Simulation summary

Q: What does GGA-PBE give for an isolated sheet of In2SeS (both in-plane lattice constants changed by -1.5%)?
A: The total energy per atom referenced to zero strain is 3.323 meV per atom and the average in-plane stress (tensile positive) is -1.097 N/m.

Task: estimate the MACE-MPA-0 (machine-learned potential) result for CoNiGeSi (Pm, No. 6) (-2.4% strain along [100], no Poisson relaxation).
Answer: total energy per atom referenced to zero strain 7.184 meV per atom and σ (uniaxial, tension positive) -7.901 GPa

Task: estimate the rigid-ion Morse (force field) result for ScAlSi2O7 (C2, No. 5) (-0.75% (100) biaxial strain).
Answer: total energy per atom referenced to zero strain 1.038 meV per atom and mean biaxial stress (tension positive) -2.061 GPa

Q: What does PBE+D4 give for InGa3AlSb5 (Imm2) (+1.2% biaxial strain in the (001) plane) (remark: doubtful)?
A: The total energy per atom referenced to zero strain is 1.857 meV per atom.

Q: What does WC give for HfSi2O6 (C222, No. 21) (-1.6% (100) biaxial strain)?
A: The total energy per atom referenced to zero strain is 3.702 meV per atom and the mean biaxial stress (tension positive) is -2.160 GPa.

Task: estimate the PET-OMat-S+D3(BJ) (machine-learned potential) result for Cd2PI (R3m, No. 160) (-0.5% (0001) biaxial strain).
Answer: total energy per atom referenced to zero strain 0.454 meV per atom and mean biaxial stress (tension positive) -0.480 GPa

Q: What does PET-OMAD-S (machine-learned potential) give for CaGa2S4 (Cccm, No. 66) (+1.5% strain along [100], no Poisson relaxation)?
A: The total energy per atom referenced to zero strain is 1.790 meV per atom and the σ (uniaxial, tension positive) is 1.766 GPa.

Q: What does PET-OMat-S (machine-learned potential) give for CdCrMnO4 (C2/c, No. 15) (+3.6% shear, axes [100] and [010])?
A: The total energy per atom referenced to zero strain is 3.840 meV per atom and the τ is 2.801 GPa.

Q: What does SevenNet-l3i5 (machine-learned potential) give for Au2PdInSn4 (P2/m, No. 10) (-0.75% (001) biaxial strain)?
A: The total energy per atom referenced to zero strain is 0.456 meV per atom and the mean biaxial stress (tension positive) is -0.398 GPa.

Q: What does LDA give for B20 CoSi (P213, No. 198) (+1% (001) biaxial strain)?
A: The total energy per atom referenced to zero strain is 2.761 meV per atom and the mean biaxial stress (tension positive) is 4.285 GPa.

Task: estimate the PET-OMat-S (machine-learned potential) result for ZrTiNb2N4 (R3m, No. 160) ((0001) in-plane biaxial strain of +2%, no out-of-plane cell relaxation).
Answer: total energy per atom referenced to zero strain 14.33 meV per atom and mean biaxial stress (tension positive) 10.14 GPa

Q: What does r2SCAN+SOC give for B-alpha CsSnI3 (+0.8% [001] uniaxial strain)?
A: The total energy per atom referenced to zero strain is 0.380 meV per atom and the σ (uniaxial, tension positive) is 0.307 GPa.

Q: What does SevenNet-l3i5 (machine-learned potential) give for MnFePtNi (Pmmm, No. 47) (+1.6% [100] uniaxial strain)?
A: The total energy per atom referenced to zero strain is 1.641 meV per atom and the σ (uniaxial, tension positive) is 2.682 GPa.

Task: estimate the GGA-PBE result for BaAg2SnSe4 (I222) (+1.5% uniaxial strain along [001]).
Answer: total energy per atom referenced to zero strain 0.445 meV per atom and σ (uniaxial, tension positive) 0.346 GPa

Q: What does SevenNet-l3i5 (machine-learned potential) give for BaMnSb2 (I4/mmm) (+1.5% uniaxial strain along [110], other dimensions held)?
A: The total energy per atom referenced to zero strain is 1.441 meV per atom and the σ (uniaxial, tension positive) is 0.982 GPa.

Task: estimate the GGA-PBEsol result for In4AlGaAs4Sb2 (P3m1) (-1.6% uniaxial strain along [1-100]).
Answer: total energy per atom referenced to zero strain 1.414 meV per atom and σ (uniaxial, tension positive) -1.079 GPa

Q: What does SevenNet-0 (machine-learned potential) give for Zr5C2N3 (C2/m, No. 12) (+3.6% shear, axes [010] and [100])?
A: The total energy per atom referenced to zero strain is 7.225 meV per atom and the τ is 5.100 GPa.

Q: What does GGA-PBEsol give for CdMg3S2Se2 (Cmm2, No. 35) (+1.5% (001) biaxial strain)?
A: The total energy per atom referenced to zero strain is 1.392 meV per atom and the mean biaxial stress (tension positive) is 0.614 GPa.

Q: What does GGA-PBEsol give for Ag5CuSn2 (Pmm2) (-1.5% uniaxial strain along [100]) (remark: doubtful)?
A: The total energy per atom referenced to zero strain is 1.506 meV per atom.

Q: What does MEAM (force field) give for C14 Laves phase NbFe2 (P63/mmc, No. 194) (+2.25% shear, axes [0001] and [1-100])?
A: The total energy per atom referenced to zero strain is 1.287 meV per atom and the τ is 1.347 GPa.

Q: What does LDA give for a sheet of BiSbS3 (-0.75% uniaxial strain in its plane, at right angles to a shortest lattice vector)?
A: The total energy per atom referenced to zero strain is 0.354 meV per atom and the 2D uniaxial stress σ (positive in tension) is -0.577 N/m.

Task: estimate the PBE+D3 result for rhombohedral SbI3 (+2% (0001) biaxial strain).
Answer: total energy per atom referenced to zero strain 3.353 meV per atom and mean biaxial stress (tension positive) 0.641 GPa

Task: estimate the r²SCAN result for Y2GeSiO7 (Cm, No. 8) (+3% [001] uniaxial strain).
Answer: total energy per atom referenced to zero strain 4.290 meV per atom and σ (uniaxial, tension positive) 3.587 GPa

Q: What does GFN1-xTB (tight binding) give for 2H-GaAs (+1% (10-10) biaxial strain)?
A: The total energy per atom referenced to zero strain is 1.675 meV per atom and the mean biaxial stress (tension positive) is 1.104 GPa.

Q: What does PET-OMat-S (machine-learned potential) give for SnGe (R-3m) (-1.5% biaxial strain in the (11-20) plane)?
A: The total energy per atom referenced to zero strain is 3.875 meV per atom and the mean biaxial stress (tension positive) is -1.375 GPa.

Q: What does GGA-PBE give for marcasite FeS2 (Pnnm, No. 58) (+1.5% (001) biaxial strain)?
A: The total energy per atom referenced to zero strain is 5.879 meV per atom and the mean biaxial stress (tension positive) is 4.708 GPa.

Q: What does PET-OMat-S (machine-learned potential) give for LiAsCr4O8 (I-4m2, No. 119) (-1% (001) biaxial strain) (remark: doubtful)?
A: The total energy per atom referenced to zero strain is 1.457 meV per atom and the mean biaxial stress (tension positive) is -1.991 GPa.

Task: estimate the LDA result for trigonal Se (+1% (0001) biaxial strain).
Answer: total energy per atom referenced to zero strain 0.210 meV per atom and mean biaxial stress (tension positive) 0.430 GPa

Task: estimate the r²SCAN result for Cu2CdSnTe2S2 (Fmm2, No. 42) (+1% (001) biaxial strain).
Answer: total energy per atom referenced to zero strain 1.007 meV per atom and mean biaxial stress (tension positive) 0.631 GPa

Task: estimate the PET-OMat-S (machine-learned potential) result for Li8SnO6 (R-3, No. 148) (+2% (10-10) biaxial strain).
Answer: total energy per atom referenced to zero strain 4.203 meV per atom and mean biaxial stress (tension positive) 3.605 GPa

Q: What does LDA give for an isolated sheet of BiCl3 (uniaxially strained in-plane by -1.6%, normal to a shortest lattice vector)?
A: The total energy per atom referenced to zero strain is 0.174 meV per atom and the 2D uniaxial stress σ (positive in tension) is -0.067 N/m.

Task: estimate the SevenNet-0 (machine-learned potential) result for La3Y3TaNbO14 (P1, No. 1) (+1.6% (001) biaxial strain).
Answer: total energy per atom referenced to zero strain 4.555 meV per atom and mean biaxial stress (tension positive) 3.106 GPa